Simulation summary

## LiCo6P4 (space group P-6m2), Te substituting for P (9-fold site), 25% Te
r2SCAN results
lattice parameter a: 6.803 angstrom
mean dopant–neighbour distance over the 9 closest atoms: 2.456 angstrom
per-atom volume change ΔV/V0: 10.65 %

## cubic Mo4TaSc (space group #216), neutral vacancy on the tantalum sublattice (V_{Ta}), 24-atom cell
PBE results
density of states within about 0.4 eV of the Fermi energy: 0.818 states/eV per atom

## (010)-oriented orthorhombic ZnMnCdTe3 surface (space group #44), 8.8 Å film
PW91+U results
maximum local spin moment: 4.555 Bohr magnetons

## hexagonal PbMgLi2 (space group #194), neutral vacancy on the magnesium sublattice (V_{Mg}), 24-atom cell
PBEsol results
remark: doubtful: the moment doesn't fit the electron count, so bands are partly filled on this k-mesh
total magnetic moment per cell: 0.603 Bohr magnetons
maximum local spin moment: 0.047 Bohr magnetons